Calculations on trigonal BiSbSSe2 (P3m1, trigonal) with optPBE-vdW yield an incompressibility of 28 GPa.